Within r2SCAN+rVV10, AlGe2Si2As (space group #31) is found to have a density ρ of 3.87 g cm⁻³, a ΔE vs. competing phases of 34 meV/atom and a cohesive energy E_c of 4.26 eV per atom.
Zn5Ga12O2N14 (space group #44) was studied in r²SCAN, where its density ρ equals 5.34 g cm⁻³ and its cohesive energy E_c equals 4.05 eV per atom.
Within r²SCAN, MgHfSb2O8 (space group #71) is found to have a density ρ of 6.81 g cm⁻³, a ΔE vs. competing phases of 35 meV/atom and a cohesive energy E_c of 5.37 eV per atom.
Zn2HfTiN4 (space group Cc) was studied in r²SCAN, where its density ρ equals 7.51 g cm⁻³ and its cohesive energy E_c equals 5.22 eV per atom.